DFT results

transition-state theory on r2SCAN+rVV10 predicts that the etch step (*N)2(*NH)Si(NH2) + HCl(g) → (*N)2(*NH)SiCl + NH3(g) (HCl replacing NH2) on a-Si<sub>3</sub>N<sub>4</sub> surface model with 4.3 NH<sub>2</sub> sites and 4.3 NH sites per nm² (reaction site: Si, initial bonds to N: 1.71, 1.71, 1.81 and 1.85 Å, bond broken: 1.71 Å, cell area: 1.16 nm²) (remark: this method missed its lab check on barriers; a higher saddle may lie on the way; a proton is already shared or passed in the adsorbed state; its edge-sharing tetrahedra may be unusually reactive; one patch of a glass that a learned potential made; one site of one small amorphous model; the saddle covers only a later part of the step; the surface is metastable, as it has a lower form) has a log10 of the forward rate constant (s⁻¹) at 25 °C, starting from the adsorbed reactant of -15.1, a log10 of the forward rate constant (s⁻¹) at 250 °C, starting from the adsorbed reactant of -3.1 and a log10 of the forward rate constant (s⁻¹) at 600 °C, starting from the adsorbed reactant of 3.2.